Simulation summary

Task: estimate the GGA-PBEsol result for a substitutional tungsten impurity at the gallium site in beta-gallium oxide (C2/m) (octahedral Ga site, charge +2, 1 unpaired electron).
Answer: on-site IFC of W (softest axis) 28.7 eV/Å², intermediate principal value of the onsite force-constant tensor Φ_ii of the tungsten atom 34.2 eV/Å² and maximum principal value of the onsite force-constant tensor Φ_ii of the tungsten atom 42.4 eV/Å²